Computed values

compound; case; method; remark; result
InCl3 adsorbed on bare Si(100), with buckled dimers (p(2×2)); coverage 0.85 per nm², intact; r²SCAN+rVV10; "partly dissociated, with a bond stretched by over 18%; at best metastable, as a reacted form is lower in r2SCAN+rVV10"; E_vac(after adsorption) − E_vac(before adsorption) 0.61 eV
O2 adsorbed on Si0.5Ge0.5(100)-(2×1), with one H on each dimer atom; coverage 0.82 per nm², intact; r²SCAN+rVV10; "one random arrangement of the alloy; at best metastable, as a reacted form is lower in r2SCAN+rVV10; a bond of the surface opens"; "E_vac(after adsorption) − E_vac(before adsorption) 0.25 eV; absolute Hirshfeld spin moment of the adsorbate 0.01 μ_B"